Computed values

At the r²SCAN level, NaInSnO<sub>4</sub> (space group #82) (in the NaInGeO<sub>4</sub> lattice) shows a lowest optical phonon at the zone centre (negative if imaginary) of 128.9 cm⁻¹, a mean electronic relative permittivity of 3.225, a long-wavelength refractive index (mean over directions) of 1.796 and a birefringence (extraordinary less ordinary index) of 0.064. According to MS1, ZnCdSn<sub>2</sub>P<sub>2</sub>As<sub>2</sub> (space group #5) (under uniaxial strain of +1% in the [001] direction) has a calculated band gap of 0.36 eV.